Simulation summary

According to DFT (r2SCAN), Ca4MgTe5 (space group R-3m) has a mean atomic volume of 31.2 A^3/atom.

According to CAM-B3LYP, B4P2AsSb (space group P3m1, #156) has a mean atomic volume of 13.6 A^3/atom.